Calculations on ZrYAs in I4/mmm, No. 139 with r2SCAN meta-GGA yield a N(E) within ~0.2 eV of EF of 0.828 states/eV per atom.
Calculations on Cu substituting for Zn in V2Ir3Zn in P4/mmm (1 in 4) with DFT-LDA (remark: doubtful: it includes the strain energy of another functional's geometry) yield a substitution energy E_sub of 0.85 eV.